Computed values

Formula & Space group & Theory & ΔE_mix vs. I-4 AgCuCdGeSe4 and I-4 AgCuCdGeS4 [meV per atom] \\
\hline
AgCuCdGeSe2S2 & C2 & SOGGA & 5.189 \\